Within PET-OMat-S (machine-learned potential), Zr<sub>4</sub>CAs<sub>4</sub> [I4/mmm, no. 139] (-3.6% biaxial strain in the (001) plane, other dimensions held) (remark: without LO-TO splitting) is found to have an ω<sub>max</sub>(Γ) of 383 cm-1.